DFT results

formula	space group	theory	result
Cs3CaCd2F9	P-3m1	DFT (r2SCAN)	in-plane (ab) hole effective mass 2.6 mₑ; m_h* (∥ c) 3.2 mₑ
LaYPd6	P4/mmm	DFT (r2SCAN)	resistivity–mean free path product along the worst axis 20.4 ×10⁻¹⁶ Ω m²
CrOF3	P4_1	r2SCAN+U	N_V (300 K) 1.5e+21 cm^-3; valence-band separation E_v1 − E_v2 within the VBM spin channel 0.00 eV; energy separation between the spin-up and spin-down valence-band maxima 1.31 eV
NiRh5Zn6	Immm	DFT (r2SCAN)	Ni 3d PDOS at E_F (states/eV/Ni atom) 0.67; Rh 4d PDOS at E_F (states/eV/Rh atom) 0.67; Zn 3d PDOS at E_F (states/eV/Zn atom) 0.020
Hf4Ni3P8	P-4m2	DFT (r2SCAN)	stiffness coefficient c11 266 GPa; stiffness coefficient c12 95.8 GPa; stiffness coefficient c13 125 GPa; stiffness coefficient c33 236 GPa; stiffness coefficient c44 91.0 GPa; stiffness coefficient c66 92.2 GPa
Sr3Zn2Ga4	P-6m2	DFT (r2SCAN)	unscreened free-electron (Drude) plasma energy 3.85 eV; smallest principal value of unscreened ħω_p 0.88 eV; lowest plasmon energy 11.17 eV; total solar absorptance of an opaque surface 46 %; visible light transmission (VLT) through a 10 nm film 38 %; hyperbolic window width 0.00 eV
LaNiAsO	P4/nmm	DFT (r2SCAN)	small-sphere absorption in water over the 400–700 nm range 16 μm²/μm³; small-sphere absorption in water over the 700–1350 nm range 11 μm²/μm³
Cs2PbZnBr6	Fm-3m	r2SCAN+rVV10	zinc 3d band centre (filled states only, valence band top at zero) -6.17 eV; 4p-projected electron count per Br site in the occupied bands 5.6; bromine 4p band centre (filled states only, valence band top at zero) -1.79 eV